Computed values

[DFT (r2SCAN)] amorphous In-Zn-O with In:Zn = 5:1, H atom (neighbours Zn at 1.70 Å (which has 3 O), In at 1.90 Å (5 O), In at 2.26 Å (5 O); nearest O at 2.35 and 2.39 Å) at interstitial H (charge -1; as H on metal; nearest metals Zn at 1.7 Å, In at 1.9 Å, In at 2.3 Å, In at 3.1 Å and In at 3.4 Å) (remark: such values missed their lab check, which had only other elements; a learned potential made the glass; usually not the lowest form at this charge): ²H quadrupole coupling constant C_Q = -0.045 MHz, asymmetry ηQ of the quadrupole coupling tensor = 0.82
[LAK on r²SCAN geometries] amorphous Ga-Zn-O with Ga:Zn = 1:5, H atom (neighbours Ga at 1.58 Å (which has 3 O), Zn at 2.10 Å (2 O); nearest O at 2.77 and 2.77 Å) at an O vacancy holding two H (charge 0; as two H on metals; the missing O was bonded to 1 Ga and 3 Zn; nearest metals Zn at 1.6 Å, Ga at 2.0 Å, Zn at 2.2 Å, Zn at 2.3 Å and Ga at 3.3 Å) (remark: such values missed their lab check, which had only other elements; a learned potential made the glass): ²H quadrupole coupling constant C_Q = 0.069 MHz, asymmetry ηQ of the quadrupole coupling tensor = 0.24
[LAK on r²SCAN geometries] amorphous Ga-Zn-O with Ga:Zn = 1:1, H atom (neighbours Ga at 1.53 Å (which has 3 O); nearest O at 2.16 and 2.76 Å) at an O vacancy with one H 3.9 Å away (charge -1; as H on metal; the missing O was bonded to 3 Ga; the metals nearest to the vacant site are Ga at 1.3 Å, Ga at 1.5 Å, Zn at 1.8 Å, Zn at 3.2 Å and Zn at 3.3 Å) (remark: such values missed their lab check, which had only other elements; a learned potential made the glass; metals trap two of the electrons): ²H quadrupole coupling constant C_Q = 0.082 MHz, asymmetry ηQ of the quadrupole coupling tensor = 0.03
[DFT (r2SCAN)] amorphous In-Zn oxide (In:Zn = 1:2), H atom (neighbours Zn at 1.68 Å (which has 3 O), Zn at 1.74 Å (4 O), In at 1.95 Å (3 O); nearest O at 2.49 and 2.65 Å) at an O vacancy with two H 4.1 and 4.2 Å away (charge 0; as two H on metals; the missing O was bonded to 4 In; the metals nearest to the vacant site are In at 2.3 Å, In at 2.6 Å, In at 2.6 Å, In at 2.8 Å and Zn at 3.0 Å) (remark: such values missed their lab check, which had only other elements; a learned potential made the glass): ²H quadrupole coupling constant C_Q = -0.055 MHz, asymmetry ηQ of the quadrupole coupling tensor = 0.23
[LAK on r²SCAN geometries] amorphous indium gallium zinc oxide with an atomic ratio of In:Ga:Zn = 2:1:2, H atom (neighbours Zn at 1.84 Å (which has 3 O), In at 1.89 Å (4 O); nearest O at 2.88 and 2.92 Å) at an O vacancy holding two H (charge +2; as one H on metal and a hydroxyl; the missing O was bonded to 3 In and 1 Zn; nearest metals Zn at 1.9 Å, In at 2.1 Å, In at 2.2 Å, Ga at 3.7 Å and In at 3.8 Å) (remark: such values missed their lab check, which had only other elements; a learned potential made the glass): ²H quadrupole coupling constant C_Q = 0.053 MHz, asymmetry ηQ of the quadrupole coupling tensor = 0.28
[DFT (r2SCAN)] amorphous In-Ga-Zn oxide (In:Ga:Zn = 2:1:1), H atom (neighbours In at 1.79 Å (which has 4 O), Zn at 1.88 Å (3 O); nearest O at 2.38 and 2.39 Å) at an O vacancy holding one H (charge -1; as H on metal; the missing O was bonded to 1 In, 2 Ga and 1 Zn; nearest metals Ga at 1.6 Å, Ga at 1.6 Å, Zn at 2.1 Å, In at 2.1 Å and In at 3.7 Å) (remark: such values missed their lab check, which had only other elements; a learned potential made the glass; it may ionize in a larger cell; metals trap two of the electrons, and in HSE06 such forms are almost never as stable as charge +1): ²H quadrupole coupling constant C_Q = 0.068 MHz, asymmetry ηQ of the quadrupole coupling tensor = 0.10
[LAK on r²SCAN geometries] amorphous Ga-Zn-O with Ga:Zn = 2:1, H atom (of a hydroxyl; nearest O at 1.008 and 1.65 Å; its O has Ga at 2.00 Å (which has 4 O), Zn at 2.01 Å (4 O), Ga at 2.19 Å (3 O)) at interstitial H (charge -1; as a hydroxyl; nearest metals Ga at 2.5 Å, Zn at 2.5 Å, Ga at 2.5 Å, Ga at 2.7 Å and Ga at 2.8 Å) (remark: such values missed their lab check, which had only other elements; a learned potential made the glass; metals trap two of the electrons): ²H quadrupole coupling constant C_Q = 0.174 MHz, asymmetry ηQ of the quadrupole coupling tensor = 0.10
[HSE06 on r²SCAN geometries] amorphous In-Ga oxide (In:Ga = 3:1), H atom (of a hydroxyl; nearest O at 0.974 and 1.93 Å; its O has Ga at 2.11 Å (which has 6 O), In at 2.27 Å (6 O), In at 2.57 Å (6 O)) at interstitial H (charge +1; as a hydroxyl; nearest metals Ga at 2.4 Å, In at 2.6 Å, In at 2.7 Å, In at 2.8 Å and In at 3.1 Å) (remark: such values missed their lab check, which had only other elements; a learned potential made the glass): ²H quadrupole coupling constant C_Q = 0.270 MHz, asymmetry ηQ of the quadrupole coupling tensor = 0.02
[LAK on r²SCAN geometries] amorphous indium gallium zinc oxide with an atomic ratio of In:Ga:Zn = 10:1:1, H atom (neighbours Ga at 1.62 Å (which has 4 O), In at 2.17 Å (5 O); nearest O at 2.62 and 2.71 Å) at an O vacancy holding two H (charge 0; as two H on metals; the missing O was bonded to 3 In and 1 Ga; nearest metals Ga at 1.8 Å, In at 2.3 Å, In at 2.4 Å, In at 2.5 Å and In at 3.6 Å) (remark: such values missed their lab check, which had only other elements; a learned potential made the glass; includes a lasting rearrangement of the glass): ²H quadrupole coupling constant C_Q = 0.073 MHz, asymmetry ηQ of the quadrupole coupling tensor = 0.08
[HSE06 on r²SCAN geometries] amorphous In-Ga-Zn oxide (In:Ga:Zn = 1:3:6), H atom (of a hydroxyl; nearest O at 0.971 and 2.60 Å; its O has Ga at 1.93 Å (which has 4 O), Zn at 2.09 Å (4 O)) at interstitial H (charge +1; as a hydroxyl; nearest metals Ga at 2.5 Å, Zn at 2.6 Å, In at 3.0 Å, Zn at 3.0 Å and Zn at 3.1 Å) (remark: such values missed their lab check, which had only other elements; a learned potential made the glass): ²H quadrupole coupling constant C_Q = 0.289 MHz, asymmetry ηQ of the quadrupole coupling tensor = 0.04
[DFT (r2SCAN)] amorphous In-Zn-O with In:Zn = 2:1, H atom (neighbours Zn at 1.80 Å (which has 3 O), In at 1.92 Å (4 O), Zn at 2.15 Å (4 O); nearest O at 2.60 and 2.73 Å) at an O vacancy holding one H (charge -1; as H on metal; the missing O was bonded to 2 In and 2 Zn; nearest metals Zn at 1.8 Å, In at 1.8 Å, Zn at 2.3 Å, In at 2.3 Å and Zn at 3.3 Å) (remark: such values missed their lab check, which had only other elements; a learned potential made the glass; the structure isn't a minimum in HSE06; it may ionize in a larger cell; metals trap two of the electrons, and in HSE06 such forms are almost never as stable as charge +1): ²H quadrupole coupling constant C_Q = 0.049 MHz, asymmetry ηQ of the quadrupole coupling tensor = 0.44
[DFT (r2SCAN)] amorphous In-Ga-O with In:Ga = 1:2, H atom (neighbours In at 1.77 Å (which has 5 O); nearest O at 2.38 and 2.50 Å) at interstitial H (charge -1; as H on metal; nearest metals In at 1.8 Å, Ga at 2.3 Å, Ga at 2.5 Å, In at 3.0 Å and In at 3.1 Å) (remark: such values missed their lab check, which had only other elements; a learned potential made the glass; usually not the lowest form at this charge): ²H quadrupole coupling constant C_Q = 0.056 MHz, asymmetry ηQ of the quadrupole coupling tensor = 0.04
[HSE06 on r²SCAN geometries] amorphous indium gallium zinc oxide with an atomic ratio of In:Ga:Zn = 1:4:1, H atom (of a hydroxyl; nearest O at 1.003 and 1.60 Å; its O has Ga at 1.93 Å (which has 4 O), Ga at 1.98 Å (5 O)) at interstitial H (charge +1; as a hydroxyl; nearest metals Ga at 2.3 Å, Ga at 2.4 Å, Ga at 2.7 Å, Ga at 3.0 Å and Ga at 3.0 Å) (remark: such values missed their lab check, which had only other elements; a learned potential made the glass): ²H quadrupole coupling constant C_Q = 0.186 MHz, asymmetry ηQ of the quadrupole coupling tensor = 0.10
[LAK on r²SCAN geometries] amorphous indium gallium zinc oxide with an atomic ratio of In:Ga:Zn = 1:2:1, H atom (neighbours In at 1.75 Å (which has 4 O), In at 2.29 Å (5 O); nearest O at 2.56 and 2.57 Å) at an O vacancy holding one H (charge -1; as H on metal; the missing O was bonded to 2 In and 1 Ga; nearest metals Zn at 1.6 Å, Ga at 1.7 Å, In at 2.3 Å, In at 2.5 Å and In at 3.7 Å) (remark: such values missed their lab check, which had only other elements; a learned potential made the glass; metals trap two of the electrons, and in HSE06 such forms are almost never as stable as charge +1): ²H quadrupole coupling constant C_Q = 0.056 MHz, asymmetry ηQ of the quadrupole coupling tensor = 0.30
[LAK on r²SCAN geometries] reduced-density amorphous InGaZnO4 (ρ = 5.24 g cm⁻³), H atom (neighbours Zn at 1.73 Å (which has 3 O), In at 1.90 Å (4 O); nearest O at 2.63 and 2.94 Å) at an O vacancy with one H 2.3 Å away (charge +1; as H on metal; the missing O was bonded to 1 In, 1 Ga and 1 Zn; the metals nearest to the vacant site are In at 2.1 Å, Zn at 2.4 Å, Ga at 3.3 Å, In at 3.5 Å and Zn at 3.7 Å) (remark: such values missed their lab check, which had only other elements; a learned potential made the glass; includes a lasting rearrangement of the glass): ²H quadrupole coupling constant C_Q = 0.051 MHz, asymmetry ηQ of the quadrupole coupling tensor = 0.46